First-principles data

Task: estimate the PET-OMat-S (machine-learned potential) result for MoCrSi2 [P21] (remark: without LO-TO splitting).
Answer: highest Γ-point phonon frequency 443 1/cm

Q: What does PBE give for AgAl4 [P-6m2]?
A: The mean density of states in a window of roughly ±0.4 eV centred on E_F is 0.357 states/eV per atom.

Q: What does PBEsol give for a (010)-oriented SnSiO4 surface [Cmmm] (thickness t = 16.1 Å)?
A: The surface energy σ is 1.29 J/m^2.

Q: What does PBE give for Si substituting for N (site 2 of 7) in In5GaAlN7 [Cm] (1 in 21)?
A: The cell parameter a is 6.013 Å, the lattice constant b is 3.472 Å, the cell parameter along the c axis is 20.34 Å, the average of the 4 shortest interatomic distances from the doping site is 2.478 Å and the ΔV/V (per-atom volumes) is 2.952 %.

Task: estimate the SCAN result for the (10-10) surface of 4H-SiC [P63mc] (10.7 Å film, hydrogen-capped).
Answer: E_vac − E_CBM 2.26 eV

Q: What does PBE give for Zn2Hg2S3Se [Pmm2]?
A: The compression modulus is 56 GPa.

Q: What does LDA give for Cd4Zn2Se3Te3 [Cm]?
A: The Voigt–Reuss–Hill shear modulus is 18.47 GPa and the polycrystalline Young's modulus (Hill) is 49.67 GPa.

Q: What does r2SCAN give for a neutral C vacancy in Nb2CN [P3m1] (36-atom cell)?
A: The mean density of states in a window of roughly ±0.4 eV centred on E_F is 0.510 states/eV per atom.